{"compound": "splitting of SiH3CH3* into CH3* and SiH3* on the silicon-terminated (110) face of Mo3Si already carrying 17.7 adsorbed fluorine atoms per square nanometer", "system": "1.35 nm² cell", "method": "harmonic transition-state theory on rev-vdW-DF2", "remark": "this method missed its lab check on clean surfaces' barriers; the surface itself rearranges; the layer rearranges into a higher form than its reference, and a lower one may exist; only an estimate, as no saddle converged", "log10 of the forward rate constant in s⁻¹ (200 °C)": -35.3, "log10 of the forward rate constant in s⁻¹ (300 °C)": -27.4, "log10 of the forward rate constant in s⁻¹ (400 °C)": -21.8, "log10 of the backward rate constant in s⁻¹ (300 °C, per site at unit coverages)": 1.9, "log10 of the reaction probability per collision from the gas (300 °C, if the layer doesn't block it)": -40.2}
{"compound": "Sb2Te3 (antimony telluride)", "system": "Te primary knock-on atom (PKA), tetradymite structure, bonded to 3 Sb, 140-atom cell at 0 K, at r2SCAN+rVV10's lattice, kicked along [-0.48 1 -0.52 -0.01], 46° from pointing at a bonded neighbour, on a line that passes 0.2 Å from the Te atom 4.3 Å ahead, one trajectory after a recoil of 14.3 eV", "method": "r2SCAN molecular dynamics", "time of the highest potential energy [fs]": 209.2, "distance of the struck atom from its site (at the highest potential energy) [Å]": 3.66, "closest Sb-Sb approach in the cell [Å]": 3.30, "closest Sb-Te approach in the cell [Å]": 2.37, "closest Te-Te approach in the cell [Å]": 2.18}
{"compound": "NaCl-type AlN with 16.7% Mg and 16.7% Ge substitution on the cation sublattice", "system": "stress-free, one quasi-random Al32Mg8Ge8N48 cell", "method": "LDA", "remark": "the same calculation in r2SCAN+rVV10 missed its lab check", "energy relative to the wurtzite phase [meV per formula unit]": 235.6}
{"compound": "initially bare Cu(110), then modified (added N: 1.4 per nm²)", "system": "recoil ejection of N from the surface, kick along the outward normal to the N atom, which has 5 N-Cu bonds to the surface and is outermost, 0.72 nm² cell at 0 K, one trajectory after a recoil of 4.789 eV", "method": "r2SCAN molecular dynamics", "kinetic energy of the N along the normal (at 6.83 fs) [eV]": 3.93, "kinetic energy of the N along the normal (at 14.98 fs) [eV]": 2.21, "kinetic energy of the N along the normal (at 26.64 fs) [eV]": 0.98, "kinetic energy of the N along the normal (at 40.11 fs) [eV]": 0.55, "kinetic energy of the N along the normal (at 62.56 fs) [eV]": 0.32}
{"compound": "H at an interstitial site in amorphous In-W-Zn oxide (In:W:Zn = 3:1:2 at. ratio)", "system": "155-atom sample no. 1", "method": "HISS + transition-state theory with r2SCAN prefactors", "remark": "a learned potential made the glass; the activation energy is too high, to judge by measurements on In-Ga-Zn oxides", "log10 of the defect's diffusivity in cm²/s (at 100 °C, Fermi level at the conduction band minimum, with trapping at charge -1)": -20.7, "log10 of the defect's diffusivity in cm²/s (at 200 °C, Fermi level at the conduction band minimum, with trapping at charge -1)": -16.5, "log10 of the defect's diffusivity in cm²/s (at 300 °C, Fermi level at the conduction band minimum, with trapping at charge -1)": -13.9, "log10 of the defect's diffusivity in cm²/s (at 400 °C, Fermi level at the conduction band minimum, with trapping at charge -1)": -12.0}
{"compound": "interstitial-type Na defect near the boundary of a SiO2 layer on Si3N4", "system": "4.8 Å into the amorphous Si3N4 from interface 2, bonded to 1 H + 3 N at charge +1", "method": "HISS", "remark": "one site in one model; shallow levels aren't counted", "stable charge across the gap of amorphous Si3N4 [e]": 1}
{"compound": "4H-silicon carbide", "system": "Si_C-Mg_Si pair, on the quasi-cubic site of C and the quasi-cubic site of Si, net spin 1 μB at charge +3 and 2 μB at charge +2", "method": "DD-r2SCAN", "remark": "it has rearranged away from the named sites; one charge is never the lowest (negative U)", "mass-weighted displacement ΔQ between the charge states (+3/+2) [amu^½ Å]": 4.56, "largest displacement of an atom between the charge states (+3/+2) [Å]": 0.80}
{"compound": "Ge (germanium)", "system": "N_Ge-B_Ge pair, net spin 0 μB at charge 0 and 1 μB at charge -1", "method": "r²SCAN", "remark": "the pair isn't bound at some charges; from an extrapolated curve; such barriers missed their lab check, and real ones can be far lower", "classical capture barrier from the configuration-coordinate curves (electron capture at charge 0) [eV]": 0.03, "classical capture barrier from the configuration-coordinate curves (hole capture at charge -1) [eV]": 0.27}
{"compound": "the reaction Rh(EtCp)(chd)* + H* → Rh(chd)* + EtCpH* on Rh(211) precovered with 11.2 H per nm²", "system": "1.78 nm² cell, EtCpH: 1-ethylcyclopentadiene, chd: 1,3-cyclohexadiene", "method": "RPBE//rev-vdW-DF2", "remark": "an earlier saddle may be higher", "activation barrier from the separately adsorbed reactants [eV]": 0.59}
{"compound": "GaN (gallium nitride)", "system": "F_i-Mn_Ga pair, charge +1, spin 1, about Cs symmetry, nucleus: N with 1 Mn at 1.90 Å and 3 Ga at 1.97 to 2.10 Å, 1.9 Å from the atom with the most spin, mean of 2 alike", "method": "HSE06", "remark": "may be spin-contaminated", "principal ¹⁴N hyperfine value (smallest in size) [MHz]": 0.75, "principal ¹⁴N hyperfine value (middle in size) [MHz]": 2.07, "principal ¹⁴N hyperfine value (largest in size) [MHz]": -14.1, "core-polarization part of the isotropic ¹⁴N hyperfine coupling [MHz]": 5.87}
{"compound": "amorphous In-Ga-Zn-O (In:Ga:Zn = 5:1:6)", "system": "In atom (bonded to 5 O; 2.74 Å from the defect) at an O vacancy holding two H (charge 0; as one H on metal and a hydroxyl; the missing O was bonded to 2 In and 1 Ga; nearest metals Ga at 1.9 Å, In at 2.3 Å, In at 2.5 Å, Zn at 3.2 Å and Zn at 3.8 Å)", "method": "HSE06 on r2SCAN geometries", "remark": "such values missed their lab check, which had only other elements; a learned potential made the glass; it may ionize in a larger cell", "quadrupole coupling C_Q of ¹¹⁵In [MHz]": 196}
{"compound": "cubic BAs", "space_group": "F-43m", "system": "interstitial H, charge +1, Cs symmetry, atom: the defect's H, with 1 B and 1 As as neighbours", "method": "r²SCAN", "remark": "nearly free or unstable along this axis, and far from harmonic", "on-site force constant (softest axis, with all other atoms held) [eV/Å²]": 0.23}